{"compound": "aqueous [Hf(C6H5O)(OH)5]²⁻ ion", "system": "octahedral, singlet, ligand bound by 1 phenolic O; ligand, in any protonation state: phenolate", "method": "ωB97M-V/SMD//B3LYP-D4 with no outer waters", "WBO(Hf–O, ligand phenolic)": 0.54, "WBI_min(Hf–OH)": 0.63, "max Wiberg BO for Hf–hydroxo bonds": 0.65}